Crystal	Symmetry	System	Method	Mean distance to the nearest neighbour [Å]	Distance between the film's outermost nuclei [Å]	Shortest distance between two atoms [Å]
Nb8Ir intermetallic	I4/mmm	(100) surface plane, 9.7 Å thick film	r²SCAN	2.742	7.943	2.680